Compound & Space group & Theory & Volume [Å³ per atom] \\
\hline
In3Sc2 & Fdd2 & r2SCAN & 23 \\
Pa8ZrS17 & C2/m & r2SCAN & 23 \\
CuCaSi & P-6m2 & r2SCAN & 20 \\
Ir6MnW5 & Immm & r2SCAN & 15 \\
Cs2CaCoCl6 & Fm-3m & r2SCAN+U+rVV10 & 27 \\
MnNaSb & P4/nmm & r2SCAN & 25 \\
Y5CaSb6 & C2/m & r2SCAN+rVV10 & 30 \\
Al4PdLa & Cmcm & r2SCAN & 20 \\